Simulation summary

Calculations on AuPS2 (Cm) (+1.6% uniaxial strain along [001]) with r²SCAN+D3(BJ) yield a theoretical band gap Eg of 0.59 eV.

With LAK, we obtain for Pb₄CGe₃ (#115) (-1.5% biaxial strain in the (001) plane) a theoretical band gap Eg of 0.00 eV.

With DD-PBE0, we obtain for KNa2POS3 (Cm) a theoretical band gap Eg of 5.43 eV.

With DFT-LDA, we obtain for 2H-SiC (+0.8% biaxial strain in the (11-20) plane) a theoretical band gap Eg of 2.09 eV. In the lab, unstrained SiC (2H, P63mc) shows a band gap of 3.2 eV.

Calculations on ScAuGe (P63mc) (-1% uniaxial strain along [11-20]) with HSE06 hybrid DFT yield a theoretical band gap Eg of 0.00 eV.

Calculations on TlSe-type InGaTe2 (I4/mcm) with HSE06 hybrid DFT yield a theoretical band gap Eg of 0.20 eV.

With HSE06 hybrid DFT, we obtain for ordered Cd₀.₈Hg₀.₂S₀.₆Te₀.₄ (#160) a theoretical band gap Eg of 0.35 eV.

With HSE06 hybrid DFT, we obtain for Ru₂Mo₃Cr (#166) (+1.2% biaxial strain in the (11-20) plane) a theoretical band gap Eg of 0.00 eV.

With LAK, we obtain for ordered In₀.₄Ga₀.₄Al₀.₂Sb (#160) a theoretical band gap Eg of 0.18 eV.

With HISS, we obtain for BiInO₄ (#65) (+1.5% biaxial strain in the (001) plane, other dimensions held) a theoretical band gap Eg of 1.92 eV.

Calculations on ZnSnSe (P3m1) with MS-PBEl yield a theoretical band gap Eg of 0.00 eV.

With HISS, we obtain for Ga₅InP₃As₃ (#156) a theoretical band gap Eg of 1.35 eV.

Calculations on ordered In₀.₈Ga₀.₂As (#44) (-2% uniaxial strain along [100]) with HSE06 hybrid DFT yield a theoretical band gap Eg of 0.45 eV. In experiments on In0.8Ga0.2As (alloy, F-43m), the band gap is 0.51 eV (film, 300 K, direct; epitaxial single crystal on (100) GaAs, n = 1e17-1e18 cm-3, electroreflectance).

With DD-r²SCANH, we obtain for ordered Mg₀.₇₅Zn₀.₂₅O (#12) a theoretical band gap Eg of 6.83 eV.

With HISS+SOC, we obtain for TaSe₂ (#187) a theoretical band gap Eg of 0.00 eV. When TaSe2 (phase not stated) is measured, the band gap is 0 eV (a metal, no gap).

With HSE06 hybrid DFT, we obtain for CuPd₃Pt₂ (#123) a theoretical band gap Eg of 0.00 eV.

Calculations on SnNiRuSc (#216) with MS2 yield a theoretical band gap Eg of 0.00 eV.

With HSE06 hybrid DFT, we obtain for MgAl2SnO6 (R3) (+0.5% biaxial strain in the (0001) plane) a theoretical band gap Eg of 5.08 eV.

Calculations on GaAuHf (#216) with HSE06 hybrid DFT yield a theoretical band gap Eg of 0.81 eV.

Calculations on NbWO5 (Amm2) with HSE06 hybrid DFT yield a theoretical band gap Eg of 0.00 eV.

Calculations on 2H-NiBaO₃ (-2% uniaxial strain along [0001]) with HISS+SOC yield a theoretical band gap Eg of 3.95 eV.

With HSE06 hybrid DFT, we obtain for LuTaSe4 (P2/c) (-1% uniaxial strain along [010]) a theoretical band gap Eg of 1.16 eV.

Calculations on famatinite In₀.₂₅Ga₀.₇₅As with v2-sregTM yield a theoretical band gap Eg of 0.54 eV. In the lab, In0.25Ga0.75As (alloy, F-43m) shows a band gap of 1.18 eV (film, strained on GaAs, optical measurement).

With HSE06 hybrid DFT, we obtain for AlNiAgTi (#216) a theoretical band gap Eg of 0.00 eV.